Computed values

Q: What does AM05 give for the lanthanum silver silicide LaAgSi (space group I4₁md, #109) (remark: doubtful: it includes the strain energy of another functional's geometry)?
A: The ΔEf is -0.53 eV atom⁻¹.

Q: What does r²SCAN+SOC give for the barium strontium tin sulfide BaSrSnS₄ (space group Ama2, #40)?
A: The ΔEf is -1.68 eV atom⁻¹.